Calculated properties

According to HSE, orthorhombic In3AsS2 in Immm has a density of states within about 0.2 eV of the Fermi energy of 0.209 states/eV per atom, a G_H of 32.12 GPa, an E_Hill of 82.70 GPa, a ν_VRH of 0.287, a longitudinal acoustic velocity (polycrystalline average) of 4.251 km s⁻¹ and a S-wave velocity of the polycrystalline material of 2.323 km s⁻¹. According to DFT-LDA, trigonal Co2TaP2 in P-3m1 has a density of states within about 0.2 eV of the Fermi energy of 0.540 states/eV per atom. According to mBEEF, tetragonal Au2BaGe2 in I4/mmm has a density of states within about 0.2 eV of the Fermi energy of 0.363 states/eV per atom. At the SCAN+rVV10 level, hexagonal AlZr2 in P6_3/mmc (fixed Ti2Al cell) shows a density of states within about 0.2 eV of the Fermi energy of 0.715 states/eV per atom. According to r²SCAN, trigonal ordered In0.75Al0.25P0.5Sb0.5 in P3m1 (fixed Ga3AlP2Sb2 cell) has a density of states within about 0.2 eV of the Fermi energy of 0.088 states/eV per atom. At the DFT-LDA level, rocksalt InTe shows a density of states within about 0.2 eV of the Fermi energy of 0.450 states/eV per atom and an average Fermi velocity of 10.33 10⁵ m/s. At the TM level, monoclinic Al2Ta3Si4 in C2 shows a density of states within about 0.2 eV of the Fermi energy of 0.198 states/eV per atom. According to GGA-PBEsol, trigonal Nb2Ta4C3 in P31m has a density of states within about 0.2 eV of the Fermi energy of 0.281 states/eV per atom, a G_H of 136.9 GPa, an E_Hill of 349.4 GPa, a single-crystal elastic constant C11 of 473.7 GPa, a single-crystal elastic constant C12 of 160.7 GPa and a single-crystal elastic constant C13 of 144.2 GPa. At the HSE level, tetragonal Cu8Ru in I4/mmm (under 12 GPa pressure) shows a density of states within about 0.2 eV of the Fermi energy of 0.378 states/eV per atom. At the rMS-RPBEl level, In2AlGaS4 in I-42m shows a density of states within about 0.2 eV of the Fermi energy of 0.092 states/eV per atom. According to r2SCAN+SOC, trigonal MnTiBa2Se6 in P-3m1 ((0001) in-plane biaxial strain of +2.25%, no out-of-plane cell relaxation) (remark: not the ground state) has a density of states within about 0.2 eV of the Fermi energy of 0.203 states/eV per atom, a highest spin moment of any atom of 3.306 μ_B and a maximum absolute site-resolved orbital moment m_orb of 0.028 μ_B. According to r2SCAN+D3(BJ), La2Au3Ag in Pmm2 has a density of states within about 0.2 eV of the Fermi energy of 0.749 states/eV per atom. At the optB88-vdW level, tetragonal ZnLiZrHf in P4mm shows a density of states within about 0.2 eV of the Fermi energy of 0.949 states/eV per atom and an average Fermi velocity of 2.502 10⁵ m/s. According to DFT-LDA, monoclinic W2CrCN2 in C2 (under 5 GPa pressure) has a density of states within about 0.2 eV of the Fermi energy of 0.605 states/eV per atom and a highest spin moment of any atom of 0.024 μ_B. According to optB86b-vdW, CuZn2Al in Pmmn has a density of states within about 0.2 eV of the Fermi energy of 0.204 states/eV per atom. At the optPBE-vdW level, orthorhombic Ti2WHfC4 in Pmmm shows a density of states within about 0.2 eV of the Fermi energy of 0.344 states/eV per atom.